First-principles data

When RbMnTiCl6 (C2/c) is calculated with r²SCAN+U+rVV10, the formation enthalpy is -1.90 eV per atom.